methylated amorphous SiO$_{2}$ with 2.8 Si-CH$_{3}$/nm² and 1.4 OH/nm² (model of SiOCH), reaction [C4H12NSi]* + Ru(chd)(CO)3 → [C4H12NSi]Ru(chd)(CO)2* + CO (Ru(chd)(CO)3 = tricarbonyl(1,3-cyclohexadiene)ruthenium) at a full inhibitor layer of bis(dimethylamino)dimethylsilane (bound by SiMe2(NMe2)2 + H* → SiC4H12N* + C2H7N; 0.7 per nm²), A = 1.45 nm², P = 10 Pa by transition-state theory on HSE06-D3(BJ)//r2SCAN+rVV10 (remark: not checked against measurements; an unconfirmed saddle; one patch of a glass that a learned potential made; the slab may have a lower form; with estimated vibrations) -> Arrhenius activation energy of the reaction from the adsorbed state (250 °C) 1.94 eV, log10 of the rate constant of the reaction from the adsorbed state in s⁻¹ (250 °C) -6.0, log10 of the reverse rate constant in s⁻¹ (250 °C) 6.2, log10 of the reaction probability per collision (250 °C) -18.4
amorphous HfO$_{2}$ with 6.7 OH/nm², reaction [C5H13O2Si]* + Ru(tmm)(CO)3 → [C5H13O2Si]Ru(tmm)(CO)2* + CO (Ru(tmm)(CO)3 = tricarbonyl(trimethylenemethane)ruthenium) at a full inhibitor layer of trimethoxy(propyl)silane (bound by Si(nPr)(OMe)3 + H* → SiC5H13O2* + CH4O; 2.5 per nm²), A = 1.19 nm², P = 10 Pa by transition-state theory on ωB97M-V//r2SCAN+rVV10 (remark: not checked against measurements; one patch of a glass that a learned potential made; with estimated vibrations) -> Arrhenius activation energy of the reaction from the adsorbed state (250 °C) 1.65 eV, log10 of the rate constant of the reaction from the adsorbed state in s⁻¹ (250 °C) -2.7, log10 of the reverse rate constant in s⁻¹ (250 °C) 10.0, log10 of the reaction probability per collision (250 °C) -15.7
amorphous Al$_{2}$O$_{3}$ with 7.2 OH/nm², reaction [C2H5O]* + Hf(NMe2)4 → NMe2* + [C2H5O]Hf(NMe2)3 (Hf(NMe2)4 = tetrakis(dimethylamido)hafnium) at a full inhibitor layer of ethanol (bound by EtOH + OH* → C2H5O* + H2O; 5.4 per nm²), A = 1.11 nm², P = 10 Pa by transition-state theory on rev-vdW-DF2//r2SCAN+rVV10 (remark: not checked against measurements; from a constrained structure, not a true saddle; one patch of a glass that a learned potential made; the products lie above the transition state; the slab has a lower form; with estimated vibrations) -> Arrhenius activation energy of the reaction from the adsorbed state (250 °C) 1.26 eV, log10 of the rate constant of the reaction from the adsorbed state in s⁻¹ (250 °C) -2.3, log10 of the reaction probability per collision (250 °C) -15.9
amorphous Si$_{3}$N$_{4}$, surface groups: 4.3 NH$_{2}$/nm² + 4.3 NH/nm², reaction N-H* + Si(nPr)(OMe)3 → N-Si(nPr)(OMe)2* + MeOH (Si(nPr)(OMe)3 = trimethoxy(propyl)silane), A = 1.16 nm², P = 10 Pa by transition-state theory on optB88-vdW//r2SCAN+rVV10 (remark: r2SCAN+rVV10 missed its lab check on sticking probabilities; its edge-sharing tetrahedra may be unusually reactive; one patch of a glass that a learned potential made; the slab has a lower form) -> Arrhenius activation energy of the reaction from the adsorbed state (250 °C) 1.28 eV, log10 of the rate constant of the reaction from the adsorbed state in s⁻¹ (250 °C) -1.4, log10 of the reverse rate constant in s⁻¹ (250 °C) 0.3, log10 of the reaction probability per collision (250 °C) -11.5
clean W(110) surface, reaction [CH3S]* + MoCl5 → Cl* + [CH3S]MoCl4* at a full inhibitor layer of methanethiol (bound by MeSH → CH3S* + ½ H2; 8.1 per nm²), A = 1.48 nm², P = 10 Pa by transition-state theory on r2SCAN+rVV10 (remark: not checked against measurements; a lower path may exist; each molecule is taken to wait as the bound ion; from a constrained structure, not a true saddle; the adsorbed precursor is ionized, so this holds only at about one per cell; with estimated vibrations) -> Arrhenius activation energy of the reaction from the adsorbed state (400 °C) 2.38 eV, log10 of the prefactor of the reaction from the adsorbed state in s⁻¹ (400 °C) 11.4, log10 of the rate constant of the reaction from the adsorbed state in s⁻¹ (400 °C) -6.4
clean Cu(111) surface, reaction HfCl4 → HfCl3* + Cl* at a full inhibitor layer of pivalic acid (bound by tBuCOOH → C5H9O2* + ½ H2; 3.4 per nm²), A = 1.48 nm², P = 10 Pa by transition-state theory on r2SCAN+rVV10 (remark: not checked against measurements; from a constrained structure, not a true saddle; the inhibitors move aside, over an unknown barrier; the top may be a constrained point on the way into the layer; with estimated vibrations) -> Arrhenius activation energy of the reaction from the adsorbed state (250 °C) 0.88 eV, log10 of the prefactor of the reaction from the adsorbed state in s⁻¹ (250 °C) 12.1, log10 of the rate constant of the reaction from the adsorbed state in s⁻¹ (250 °C) 3.6, log10 of the reverse rate constant in s⁻¹ (250 °C) -8.7, log10 of the reaction probability per collision (250 °C) -10.6
bare Ru(0001), reaction Hf(MeCp)2Me(OMe) → C14H19HfO* + H* (by C-H scission; Hf(MeCp)2Me(OMe) = methoxo(methyl)bis(methylcyclopentadienyl)hafnium) at a full inhibitor layer of acetic acid (bound by AcOH → C2H3O2* + ½ H2; 7.6 per nm²), 1.57 nm² cell, gas at 10 Pa by transition-state theory on r2SCAN+rVV10 (remark: not checked against measurements; from a constrained structure, not a true saddle; the inhibitors move aside, over an unknown barrier; with estimated vibrations) -> Arrhenius activation energy of the reaction from the adsorbed state (250 °C) 4.12 eV, log10 of the prefactor of the reaction from the adsorbed state in s⁻¹ (250 °C) 10.5, log10 of the rate constant of the reaction from the adsorbed state in s⁻¹ (250 °C) -29.2, log10 of the reaction probability per collision (250 °C) -43.2
pristine (100) surface of TiN, reaction Ru(dmbd)(CO)3 → Ru(dmbd)(CO)2* + CO* (Ru(dmbd)(CO)3 = tricarbonyl(2,3-dimethylbutadiene)ruthenium) at a full inhibitor layer of pyridine (bound by pyridine → C5H4N* + ½ H2; 4.5 per nm²), less one molecule per cell,, A = 1.78 nm², P = 10 Pa by transition-state theory on r2SCAN+rVV10 (remark: not checked against measurements; its electronic state is in doubt; with estimated vibrations) -> Arrhenius activation energy of the reaction from the adsorbed state (250 °C) 1.48 eV, log10 of the prefactor of the reaction from the adsorbed state in s⁻¹ (250 °C) 11.8, log10 of the rate constant of the reaction from the adsorbed state in s⁻¹ (250 °C) -2.4, log10 of the forward rate per site in s⁻¹, ignoring the reverse reaction (250 °C) -13.0
bare Co(0001), reaction Hf(NMe2)4 → C8H23HfN4* + H* (by C-H scission; Hf(NMe2)4 = tetrakis(dimethylamido)hafnium) at a full inhibitor layer of acetylacetone (enol) (bound by Hacac → C5H7O2* + ½ H2; 2.7 per nm²), less one molecule per cell,, 1.47 nm² cell, gas at 10 Pa by transition-state theory on optB88-vdW//r2SCAN+rVV10 (remark: not checked against measurements; with estimated vibrations) -> Arrhenius activation energy of the reaction from the adsorbed state (250 °C) 0.24 eV, log10 of the rate constant of the reaction from the adsorbed state in s⁻¹ (250 °C) 10.8, log10 of the reverse rate constant in s⁻¹ (250 °C) 7.5, log10 of the reaction probability per collision (250 °C) -5.7
O-Ru(EtCp)* on amorphous TiO$_{2}$ (4.1 OH nm⁻²) formed from Ru(EtCp)2 and O-H* by EtCpH elimination, reaction Ru(EtCp)* + H2 → RuH(EtCp)* + H* (with that H on an atom that held the fragment), A = 1.46 nm², P = 10 Pa by transition-state theory on r2SCAN+rVV10 (remark: not checked against measurements; includes a rearrangement of the surface; one patch of a glass that a learned potential made; the adsorbed molecule has a nearly broken bond) -> Arrhenius activation energy of the reaction from the adsorbed state (250 °C) 0.60 eV, log10 of the prefactor of the reaction from the adsorbed state in s⁻¹ (250 °C) 13.0, log10 of the rate constant of the reaction from the adsorbed state in s⁻¹ (250 °C) 7.3, log10 of the forward rate per site in s⁻¹, ignoring the reverse reaction (250 °C) -0.7
OH/4H-SiC(0001) (one OH on every first-layer Si), reaction O-H* + Ru(EtCp)2 → O-Ru(EtCp)* + EtCpH (Ru(EtCp)2 = bis(ethylcyclopentadienyl)ruthenium), A = 0.98 nm², P = 10 Pa by transition-state theory on r2SCAN+rVV10 (remark: this method missed its lab check on sticking probabilities; a higher saddle may lie on the way; crowded by its periodic images; on the hexagonally stacked one of this polytype's two terraces; the saddle covers only part of the step) -> Arrhenius activation energy of the reaction from the adsorbed state (250 °C) 2.78 eV, log10 of the prefactor of the reaction from the adsorbed state in s⁻¹ (250 °C) 11.5, log10 of the rate constant of the reaction from the adsorbed state in s⁻¹ (250 °C) -15.3, log10 of the reverse rate constant in s⁻¹ (250 °C) 10.7, log10 of the reaction probability per collision (250 °C) -26.3
Cu$_{2}$O(100) slab with 5.6 bridge-bonded OH per nm² (native Cu oxide model), reaction Mo(C6H6)2 → C12H11Mo* + H* (by C-H scission), A = 1.43 nm², P = 10 Pa by transition-state theory on HSE06-D3(BJ)//r2SCAN+rVV10 (remark: r2SCAN+rVV10 missed its lab check on sticking probabilities; a lower path may exist) -> Arrhenius activation energy of the reaction from the adsorbed state (250 °C) 1.89 eV, log10 of the rate constant of the reaction from the adsorbed state in s⁻¹ (250 °C) -5.1, log10 of the reverse rate constant in s⁻¹ (250 °C) -5.7